[DFT (r2SCAN)] IrRaSb (space group P213, No. 198): density = 9.85 g/cm³, energy above competing phases = 50 meV/atom, cohesive energy = 4.41 eV/atom, states at Fermi level = 0.24 per eV per atom
[hybrid DFT (HSE06)] Cs2TiW3O12 (space group R-3m): net moment = 0.00 μB/atom